Simulation summary

Calculations on rock-salt thorium monocarbide [Fm-3m, No. 225] with DFT-r2SCAN yield a ρph(300 K) along the best-conducting direction (r2SCAN) of 54.05 micro-ohm cm, a ratio of the largest to the smallest principal resistivity calculated with r2SCAN of 1, a phonon-limited resistivity at 77 K from the Ziman formula (r2SCAN) of 6.29 micro-ohm cm, a phonon-limited (1/ρ)(dρ/dT) at T = 300 K from r2SCAN of 0.392 % per K, an electron transport lifetime τtr at 300 K (Drude model, r2SCAN) of 7.7 fs and a ħω_p (r²SCAN) of 3.42 eV.